Computed values

| Compound | Space group | Case | Method | Remark | Static dielectric constant ε0 |
|---|---|---|---|---|---|
| LuScAl2O6 | R3, No. 146 | - | r²SCAN | - | 15.2 |
| ZnInGaTe2Se2 | C2, No. 5 | - | PBEsol | doubtful | 13.2 |
| RbLi2BiBr3Cl3 | P1, No. 1 | +0.5% biaxial strain in the (100) plane | PBEsol | - | 9.2 |
| lutetium sesquiselenide | R-3c, No. 167 | - | PBEsol | - | 17.9 |